DFT results

With r2SCAN+rVV10, we obtain for the reaction O-H* + HfCp(NMe2)3 → O-Hf(C5H5)(NMe2)2* + HNMe2 (HfCp(NMe2)3 = (cyclopentadienyl)tris(dimethylamido)hafnium) at a full inhibitor layer of 1-octanethiol (bound by OctSH + OH* → C8H17S* + H2O; 4.2 per nm²), less one molecule per cell, on amorphous HfO2 with 6.7 OH per nm² (1.19 nm² cell) (remark: a surface atom is drawn up, over an unknown barrier; one patch of a glass that a learned potential made) a Bader charge on the reacting O atom in the transition state of -1.22 e, a Bader charge on the reacting H atom in the transition state of 0.56 e, a Bader charge on the reacting Hf atom in the transition state of 2.36 e and a Bader charge on the reacting N atom in the transition state of -1.22 e. With r2SCAN+rVV10, we obtain for the reaction O-H* + Si(NCO)4 → O-Si(NCO)3* + HNCO at a full inhibitor layer of (dimethylamino)trimethylsilane (bound by SiMe3(NMe2) + H* → SiC3H9* + C2H7N; 2.8 per nm²) on non-crystalline SiO₂ with 4.1 surface OH groups per square nanometer (slab cell with a surface area of 1.45 nm²) (remark: one patch of a glass that a learned potential made; the slab has a lower form) a Bader charge on the reacting O atom in the transition state of -1.58 e, a Bader charge on the reacting H atom in the transition state of 0.59 e, a Bader charge on the reacting Si atom in the transition state of 3.29 e and a Bader charge on the reacting N atom in the transition state of -1.61 e.